First-principles data

- Hf3PTe3 in P2_1/m, (010) slab, 9.6 Å thin film: r2SCAN mean nearest-neighbour distance 2.630 Å, film thickness measured between the outermost atomic centers 8.890 Å, minimum nearest-neighbour distance 2.428 Å